r2SCAN gives chlorine at the Σ9 (221)[1-10] symmetric tilt grain boundary in bcc molybdenum (energetically preferred site, 0.89 nm² of boundary area per solute atom) a distance from the Cl solute to the nearest Mo atom of 2.41 angstrom, a Bader charge of the Cl solute of -0.93 e and a Voronoi volume V_V of solute Cl of 14.6 Å3.